DFT results

SevenNet-0 (machine-learned potential) predicts that tetragonal Mg$_{2}$Co$_{2}$Ge (space group P4/mbm, tetragonal) has a ΔH$_{f}$ of -0.13 eV atom⁻¹. MACE-MPA-0+D3(BJ) (machine-learned potential) gives AlIn3O4 (space group Amm2) a ΔH$_{f}$ of -1.73 eV atom⁻¹. rev-vdW-DF2 predicts that monoclinic VSn$_{2}$TaTe$_{2}$Se$_{6}$ (space group Pm, monoclinic) has a ΔH$_{f}$ of -0.42 eV atom⁻¹. r²SCAN+rVV10 gives monoclinic ordered MoSe$_{0.5}$Te$_{1.5}$ (space group C2/m, monoclinic) a ΔH$_{f}$ of -0.40 eV atom⁻¹. PBEsol predicts that monoclinic Al$_{6}$P$_{5}$As (space group C2, monoclinic) has a ΔH$_{f}$ of -0.55 eV atom⁻¹. r2SCAN predicts that tetragonal Cs$_{2}$N$_{3}$Br (space group P4/mbm, tetragonal) has a ΔH$_{f}$ of -0.84 eV atom⁻¹. HSE06 gives cubic barium disilicide (BaSi$_{2}$) (space group P4$_{3}$32, cubic) a ΔH$_{f}$ of -0.39 eV atom⁻¹. Experimentally, BaSi2 (Pnma) has a formation enthalpy of -36.6 kcal/mol (298 K). PBEsol predicts that BaMg2Au (space group R3m) has a ΔH$_{f}$ of -0.38 eV atom⁻¹. r²SCAN-L gives tetragonal ScZr$_{4}$N$_{4}$ (space group I4/m, tetragonal) (remark: doubtful: it includes the strain energy of another functional's geometry) a ΔH$_{f}$ of -1.73 eV atom⁻¹. vdW-DF2 gives monoclinic Pt$_{2}$Ag$_{5}$ (space group C2/m, monoclinic) (remark: doubtful: it includes the strain energy of another functional's geometry) a ΔH$_{f}$ of 0.10 eV atom⁻¹. HSE06 predicts that Mo2C (space group Pnnm) (remark: doubtful: it includes the strain energy of another functional's geometry) has a ΔH$_{f}$ of -0.14 eV atom⁻¹. When Mo2C (phase not stated) is measured, the formation enthalpy is -10.9 kcal/mol (298 K). MACE-MPA-0 (machine-learned potential) predicts that tetragonal Zr$_{4}$NiBi$_{2}$ (space group I4/mcm, tetragonal) has a ΔH$_{f}$ of -0.41 eV atom⁻¹.